Simulation summary

* Cl3 Ge1 H4 N1 (R3, No. 146), P = 2 GPa: MACE-MPA-0+D3(BJ) (machine-learned potential) mean atomic volume 15.1 Å^3/atom
* Cs1 F6 K1 Lu1 Na1 (I4̄, No. 82): r²SCAN (remark: doubtful: the cell and its end members may not have kept one structure) E_mix (ref. K₂NaLuF₆ and Cs₂NaLuF₆, both I4/m) 11.35 meV/atom